Simulation summary

PET-OMat-S (machine-learned potential) predicts that Ga substituting for Ge (site 2 of 5) in Ge5Si5C2 [Pm] (1 in 20) has a substitution energy E_sub of 0.37 eV.
GGA-PBE gives N substituting for O in In2CO [P3m1] (1 in 9) a substitution energy E_sub of 2.80 eV.
r²SCAN+rVV10 gives an As atom occupying a S lattice site in 2H-WS2 [P63/mmc] (1 of 16 replaced) (remark: doubtful: it includes the strain energy of another functional's geometry) a substitution energy E_sub of 2.24 eV.
r²SCAN gives a Pb atom occupying an Al lattice site in AlGa2InO6 [R3] (1 of 4 replaced) a substitution energy E_sub of 7.46 eV.
PET-OMAD-S (machine-learned potential) predicts that P substituting for N in Cu3N [Pm-3m] (1 in 8) has a substitution energy E_sub of 0.36 eV.
GGA-PBEsol predicts that an As atom occupying a Si lattice site (next to 2 Co and 2 Ni) in Ni2CoSi6 [Immm] (1 of 24 replaced) has a substitution energy E_sub of 1.14 eV.
GGA-PBEsol gives Ga substituting for Si in SnSi4Ge5 [I-4] (1 in 12) (remark: doubtful: it includes the strain energy of another functional's geometry) a substitution energy E_sub of 0.20 eV.
GGA-PBEsol predicts that Ti substituting for Ta in Ta2O5 [Cmmm] (1 in 8) has a substitution energy E_sub of 1.75 eV.
r²SCAN gives a Sb atom occupying a vanadium lattice site in a sheet of VSe2 (+1.6% in-plane biaxial strain, 1 in 12 substituted) (remark: not the ground state; doubtful: it includes the strain energy of another functional's geometry) a substitution energy E_sub of 2.84 eV.
PET-OMAD-S (machine-learned potential) gives a Sb atom occupying a Ru lattice site in rutile RuO2 (1 of 8 replaced) a substitution energy E_sub of -0.33 eV.
PBEsol+D3 predicts that a Cl atom occupying a Te lattice site in Sb2Se2Te [R3m] ((0001)-oriented, in-plane biaxial strain of +2%, 1 of 7 sites doped) (remark: doubtful: it includes the strain energy of another functional's geometry) has a substitution energy E_sub of -0.28 eV.
PET-OMAD-S (machine-learned potential) predicts that a Se atom occupying a Te lattice site in rock salt InTe (1 of 16 replaced) has a substitution energy E_sub of -0.20 eV.
GGA-PBE predicts that a Zn atom occupying a Cu lattice site (6-fold site) in cubic Cu5Lu (1 of 20 replaced) has a substitution energy E_sub of -0.16 eV.
GGA-PBEsol gives a Mo atom occupying a W lattice site in tetragonal WO3 [P4/ncc] (1 of 8 replaced) (remark: doubtful: the cells may differ in a second way, such as a distortion that only some of them made, so their differences needn't come from the stated change) a substitution energy E_sub of 0.71 eV.
PET-OMat-S (machine-learned potential) gives Ta substituting for Sc in NaMg4Sc [F-43m] (1 in 4) a substitution energy E_sub of 2.71 eV.
SevenNet-0 (machine-learned potential) predicts that a Sr atom occupying a Th lattice site (14-fold site) in Al2Th3 [P4/mbm] (1 of 18 replaced) (remark: doubtful: it relaxed to a cell whose proportions differ from the given one's by over 8%) has a substitution energy E_sub of 0.67 eV.
GGA-PBEsol predicts that a Se atom occupying a Bi lattice site in BiLi3 [P63/mmc] (1 of 6 replaced) has a substitution energy E_sub of -0.73 eV.
SevenNet-0+D3(BJ) (machine-learned potential) predicts that a Ti atom occupying a Bi lattice site (next to 1 Se and 5 Te) in Bi3SbSeTe5 [P1] (1 of 9 replaced) has a substitution energy E_sub of -1.29 eV.
LDA gives a P atom occupying a Se lattice site in W2S3Se [P3m1] (1 of 4 replaced) (remark: doubtful: it includes the strain energy of another functional's geometry) a substitution energy E_sub of 1.24 eV.
PET-MAD-S 1.6 (machine-learned potential) predicts that an Al atom occupying a Ga lattice site in GaIn2SbAs2 [P3m1] (1 of 4 replaced) has a substitution energy E_sub of -0.09 eV.
GGA-PBE predicts that a Se atom occupying a S lattice site in Na2BaS2 [P-3m1] (1 of 12 replaced) (remark: doubtful: it includes the strain energy of another functional's geometry) has a substitution energy E_sub of 0.11 eV.
GGA-PBEsol gives an As atom occupying a Te lattice site in CdTe [Imm2] ((110)-oriented, in-plane biaxial strain of +1%, 1 of 16 sites doped) a substitution energy E_sub of 1.39 eV.
PET-OMat-S (machine-learned potential) predicts that Ge substituting for P (site 3 of 3) in Ga4Al2P3As3 [P3m1] (1 in 9) has a substitution energy E_sub of 1.47 eV.
r²SCAN gives a Cd atom occupying a Bi lattice site in mullite-type Al4Bi2O9 (1 of 4 replaced) a substitution energy E_sub of 2.53 eV.